* ScCuSSe (space group C2/m), (100) surface, 12.4 Å film: PBEsol ionization potential 4.70 eV
* SrPdTe(110) (space group I4$_1$md), slab thickness = 9.4 Å: PBEsol ionization potential 3.77 eV
* InTaOBr$_4$ (space group C2), 2D form, 1L: rVV10 ionization potential 6.25 eV
* FeSbSe(100) (space group P2$_1$/c), slab thickness = 11.3 Å: r2SCAN+rVV10 ionization potential 4.82 eV
* AgInS$_2$(100) (space group Pmn2$_1$), slab thickness = 8.2 Å: HSE06 ionization potential 6.47 eV
* BeZn$_3$S$_4$(100) (space group I$\bar{4}$2m), slab thickness = 13.1 Å: HSE06 ionization potential 7.06 eV
* GaAlSeS (space group P$\bar{3}$m1), 2D form, 1L: LDA (remark: doubtful) ionization potential 5.81 eV
* Gd2ZrO5 (space group Cmcm), (001) surface, 5.4 Å film: HSEsol ionization potential 4.76 eV